Calculated properties

We ran DFT (PBEsol) on Σ3 (112)[1-10] symmetric tilt grain-boundary diffusion of the substitutional Cl–vacancy pair, vacancy on Al sites, in CsCl-type RhAl (remark: not checked against measurements) and found that its ΔE<sub>seg</sub> (reference: same defect in bulk RhAl, negative = segregation favored) is -1.13 eV.